## perovskite CdSnO<sub>3</sub>
the study of doping limits (r²SCAN, against HSE06's band edges) results
n-type doping limit below the conduction-band bottom: -1.39 eV
p-type doping limit above the valence-band top: 1.67 eV